Calculated properties

HfRh4Zn2Ga [P4/mmm]
functional: HSE
volume: 14.2 Å³ per atom

ordered Ta1.5Nb0.5Ru3 [Amm2]
functional: GGA-PBEsol
average DOS within approximately ±0.4 eV of the Fermi level: 0.701 states/eV per atom
Voigt–Reuss–Hill shear modulus: 79.60 GPa
Hill-averaged Young's modulus: 216.3 GPa
highest phonon frequency at q = 0 for the cell used in the calculation: 247.1 cm⁻¹
mixing energy relative to Ta2Ru3 and Nb2Ru3 in the I4/mmm structure: -0.063 meV/atom
Poisson's ratio from the Hill-averaged bulk and shear moduli: 0.359

V4C2PS [P-6m2]
functional: SevenNet-l3i5 (machine-learned potential)
Voigt–Reuss–Hill shear modulus: 71.05 GPa
Hill-averaged Young's modulus: 187.5 GPa
elastic tensor component C11: 229.0 GPa
elastic tensor component C12: 109.2 GPa
elastic tensor component C13: 160.3 GPa
elastic tensor component C33: 276.4 GPa

δ-AuSn
functional: LDA (VWN)
average DOS within approximately ±0.2 eV of the Fermi level: 0.329 states/eV per atom
avg. Fermi velocity vF: 11.38 10⁵ m/s

silver gallium sulfide [R3m]
functional: DFT-LDA
softest optical mode frequency at q = 0 (negative if unstable): 16.34 cm⁻¹

Te2Se [P63mc], +3% uniaxial strain along [1-100]
functional: r²SCAN+D3(BJ)
remark: without LO-TO splitting
highest-frequency Γ mode without LO–TO splitting: 197 cm⁻¹

Sr2Fe2OS2Br2 [I4/mmm]
functional: HSE
remark: without LO-TO splitting
highest-frequency Γ mode without LO–TO splitting: 307 cm⁻¹

Mg3CdO4 [P-6m2]
functional: SevenNet-0 (machine-learned potential)
bulk modulus: 114 GPa